DFT results

Within r2SCAN meta-GGA, an O vacancy with 2 La in place of 2 Hf beside it near the interface of amorphous HfO2 on amorphous SiO2 (1.2 Å into the amorphous HfO2 from interface 1) (remark: one site in one model; a nearby site is lower; a lower state of another sort isn't counted; the same calculation in HSE06 missed its lab check) is found to have a (0/-1) charge transition level above the VBM of amorphous HfO2 of 2.93 eV.